Computed values

Within r²SCAN+rVV10, the reaction O-H* + HfCl4 → O-HfCl3* + HCl at a full inhibitor layer of butylphosphonic acid (bound by BuPO3H2 + OH* → PC4H10O3* + H2O; 0.7 per nm²) on methylated amorphous SiO2 (a model of SiOCH), with 2.8 Si-CH3 and 1.4 OH per nm² (1.45 nm² cell) (remark: one patch of a glass that a learned potential made; the slab may have a lower form) is found to have a Bader charge of the reacting O atom at the transition state of -1.47 e, a Bader charge of the reacting H atom at the transition state of 0.48 e, a Bader charge of the reacting Hf atom at the transition state of 2.49 e and a Bader charge of the reacting Cl atom at the transition state of -0.52 e.
Within r²SCAN+rVV10, the reaction O-H* + Hf(NEtMe)4 → O-Hf(NEtMe)3* + HNEtMe (Hf(NEtMe)4 = tetrakis(ethylmethylamido)hafnium) at a full inhibitor layer of trimethoxy(propyl)silane (bound by Si(nPr)(OMe)3 + H* → SiC5H13O2* + CH4O; 2.5 per nm²), less one molecule per cell, on amorphous HfO2 with 6.7 OH per nm² (1.19 nm² cell) (remark: one patch of a glass that a learned potential made) is found to have a Bader charge of the reacting O atom at the transition state of -1.32 e, a Bader charge of the reacting H atom at the transition state of 0.55 e, a Bader charge of the reacting Hf atom at the transition state of 2.50 e and a Bader charge of the reacting N atom at the transition state of -1.24 e.